tetragonal Ag<sub>2</sub>CuAsTe<sub>4</sub> (space group I-4, No. 82), (110) biaxial strain, ε = +1% by r2SCAN => density of states within about 0.2 eV of the Fermi level 0.235 states/eV per atom, energy relative to the unstrained cell 1.355 meV/atom, mean in-plane stress, positive in tension 0.701 GPa
tetragonal Hf<sub>4</sub>W (space group I4/m, No. 87) by vdW-DF3-opt1 => density of states within about 0.2 eV of the Fermi level 1.230 states/eV per atom